interstitial hydrogen near the interface of SiO2 with Si0.75Ge0.25(001) pseudomorphically strained to Si, in Si0.75Ge0.25, 3.9 Å from interface 2, bonds to 2 Si in charge state +1, to 1 Si in charge state -1 / r2SCAN (remark: one site in one model; a metastable level in HSE06; the same calculation in HSE06 missed its lab check) / transition level above valence band of Si0.75Ge0.25 (+1/0) 0.31 eV / transition level above valence band of Si0.75Ge0.25 (0/-1) 0.25 eV
interstitial H near the interface of pseudomorphic Si on Si0.75Ge0.25(001), 1.3 Å into the Si from interface 1, bonded to 2 Si at charge +1, bonded to 1 Si at charge -1 / HISS (remark: one site in one model; the same calculation in HSE06 missed its lab check) / transition level above valence band of Si0.75Ge0.25 (+1/-1) 0.83 eV
hydrogen interstitial (H_i) in the vicinity of the interface between HfO2/SiO2 and Si0.75Ge0.25(001) coherently strained to silicon, defect 6.6 Å deep in Si0.75Ge0.25 from interface 4, bottom (001) face adjoining SiO2, attached to 2 Si when its charge is +1 and 1 Si when it is -1 / HISS (remark: one site in one model; a metastable level in HSE06; the same calculation in HSE06 missed its lab check) / transition level above valence band of Si0.75Ge0.25 (+1/0) 0.87 eV / transition level above valence band of Si0.75Ge0.25 (0/-1) 0.64 eV